Calculated properties

| Compound | System | Method | Mean distance from N to 3 Si neighbours (for the defect's N) [Å] |
|---|---|---|---|
| beta-CSi | N(C)–Va(C) center, polytype 3C, total charge Q = -1, local symmetry Cs | RPBE at r2SCAN's lattice | 1.807 |